Sc2InN in Cmcm, (001) surface plane, slab thickness = 4.5 Å; AM05 (remark: doubtful: it includes the strain energy of another functional's geometry); surface energy 1.20 J/m²
hafnium oxide (HfO2) in C2/m, (100) surface plane, slab thickness = 5.2 Å; PET-OMAD-S (machine-learned potential); surface energy 1.08 J/m²
NiSn2 in Pnma, (010) surface plane, slab thickness = 6.0 Å; TM (remark: doubtful: it includes the strain energy of another functional's geometry); surface energy 0.99 J/m²
Fr2KYBr6 in Fm-3m, (110) surface plane, slab thickness = 12.4 Å; DFT-r2SCAN; surface energy 0.16 J/m²
Cd2Zn3S2Se3 in Imm2, (100) surface plane, slab thickness = 8.0 Å; DFT-r2SCAN; surface energy 0.40 J/m²
SrMnPdAs2 in I-4m2, (100) surface plane, slab thickness = 4.2 Å; DFT-HSE06 (remark: doubtful: it includes the strain energy of another functional's geometry); surface energy 0.79 J/m²
ZrAuZn2 in Fm-3m, (110) surface plane, slab thickness = 9.0 Å; r²SCAN+SOC; surface energy 1.13 J/m²
SrNi4Ga2 in I4/mcm, (101) surface plane, slab thickness = 10.5 Å; MACE-MPA-0 (machine-learned potential); surface energy 1.21 J/m²
MnIr2Co in I-4m2, (100) surface plane, slab thickness = 3.6 Å; DFT-r2SCAN (remark: doubtful: it includes the strain energy of another functional's geometry); surface energy 2.18 J/m²
tellurium (Te) in Pm-3m, (111) surface plane, slab thickness = 10.9 Å; SevenNet-0 (machine-learned potential) (remark: doubtful: the cells may differ in a second way, such as a distortion that only some of them made, so their differences needn't come from the stated change); surface energy 0.08 J/m²
BaVRuO6 in P312, (11-20) surface plane, slab thickness = 5.1 Å; DFT-HSE06 (remark: not the ground state); surface energy 0.19 J/m²
MgSm2IrO6 in P21/c, (010) surface plane, slab thickness = 8.4 Å; DFT-PBEsol; surface energy 1.48 J/m²
Li6UO6 in R-3m, (10-11) surface, 10.3 Å film; DFT-r2SCAN; surface energy 0.52 J/m²
Ru2CoNi in P-6m2, (11-20) surface, 7.8 Å film; DFT-PBEsol; surface energy 3.18 J/m²
MnFe3PtNi3 in Imm2, (010) surface, 9.0 Å film; DFT-r2SCAN; surface energy 2.25 J/m²
PdAu4Ag3 in I4/mmm, (100) surface plane, slab thickness = 8.1 Å; r²SCAN+SOC (remark: doubtful: it includes the strain energy of another functional's geometry); surface energy 1.16 J/m²